DFT results

Compound, Case, Functional, Remark, Result
amorphous In-Ga-Zn oxide (In:Ga:Zn = 1:1:2), "Ga atom (bonded to 4 O; 3.43 Å from the defect) at an O vacancy holding two H (charge 0; as two H on metals; the missing O was bonded to 1 Ga and 2 Zn; nearest metals Ga at 1.9 Å, Zn at 1.9 Å, Zn at 2.1 Å, Zn at 3.1 Å and Ga at 3.3 Å)", DFT-r2SCAN, "such values missed their lab check; a learned potential made the glass; the sign means little, as η is near 1", quadrupole coupling C_Q of ⁷¹Ga -17.8 MHz; field-gradient asymmetry η 0.90
In-Ga-O in the amorphous phase (In:Ga at. ratio 1:2), "Ga atom (bonded to 4 O; to 5 O without the defect; 2.08 Å from the defect) at an O vacancy (charge +2; the missing O was bonded to 1 In and 2 Ga; nearest metals Ga at 2.1 Å, In at 2.1 Å, Ga at 2.2 Å, Ga at 2.6 Å and Ga at 3.4 Å)", DFT-r2SCAN, such values missed their lab check; a learned potential made the glass, quadrupole coupling C_Q of ⁷¹Ga 22.0 MHz; field-gradient asymmetry η 0.40
amorphous Ga-Zn oxide (Ga:Zn = 2:1), "Ga atom (bonded to 4 O at 1.82 to 1.87 Å), defect-free, quenched sample 8", HSE06 on r²SCAN geometries, such values missed their lab check; a learned potential made the glass, quadrupole coupling C_Q of ⁷¹Ga -15.0 MHz
amorphous In-Ga oxide (In:Ga = 2:1), "Ga atom (bonded to 5 O; 3.55 Å from the defect) at an O vacancy holding two H (charge 0; as two H on metals; the missing O was bonded to 2 In and 1 Ga; nearest metals Ga at 1.9 Å, In at 2.0 Å, In at 2.1 Å, In at 3.4 Å and In at 3.8 Å)", HSE06 on r²SCAN geometries, such values missed their lab check; a learned potential made the glass; the structure isn't a minimum in HSE06; includes a lasting rearrangement of the glass, quadrupole coupling C_Q of ⁷¹Ga -9.3 MHz
Ga-Zn-O in the amorphous phase (Ga:Zn at. ratio 5:1), "Ga atom (with a share of the trapped electrons; neighbours O at 1.92, 1.92, 1.93 and 2.33 Å; nearest metal Ga at 2.41 Å; 1.76 Å from the defect) at an O vacancy (charge 0; the missing O was bonded to 3 Ga and 1 Zn; nearest metals Ga at 1.4 Å, Ga at 1.8 Å, Zn at 2.6 Å, Ga at 2.8 Å and Ga at 3.5 Å)", DFT-r2SCAN, such values missed their lab check; a learned potential made the glass; includes a lasting rearrangement of the glass, quadrupole coupling C_Q of ⁷¹Ga -19.1 MHz; field-gradient asymmetry η 0.56
Ga-Zn-O in the amorphous phase (Ga:Zn at. ratio 1:2), "Ga atom (bonded to 4 O; 3.73 Å from the defect) at an O vacancy holding two H (charge +2; as one H on metal and a hydroxyl; the missing O was bonded to 1 Ga and 3 Zn; nearest metals Zn at 1.7 Å, Zn at 2.0 Å, Zn at 2.9 Å, Ga at 3.0 Å and Zn at 3.1 Å)", DFT-r2SCAN, such values missed their lab check; a learned potential made the glass; includes a lasting rearrangement of the glass, quadrupole coupling C_Q of ⁷¹Ga -13.7 MHz; field-gradient asymmetry η 0.59
amorphous In-Ga-Zn-O (In:Ga:Zn = 1:4:1), "Ga atom (bonded to 4 O; 3.82 Å from the defect) at interstitial H (charge -1; as H on metal; nearest metals Ga at 1.6 Å, Zn at 1.8 Å, Ga at 2.8 Å, Ga at 2.9 Å and Ga at 3.0 Å)", HSE06 on r²SCAN geometries, such values missed their lab check; a learned potential made the glass; usually not the lowest form at this charge, quadrupole coupling C_Q of ⁷¹Ga 19.2 MHz
In-Ga-O in the amorphous phase (In:Ga at. ratio 1:5), "Ga atom (bonded to 5 O; 2.34 Å from the defect) at interstitial H (charge +1; as a hydroxyl; nearest metals Ga at 2.3 Å, Ga at 2.5 Å, Ga at 2.7 Å, In at 2.9 Å and In at 3.1 Å)", LAK on r²SCAN geometries, such values missed their lab check; a learned potential made the glass, quadrupole coupling C_Q of ⁷¹Ga -11.6 MHz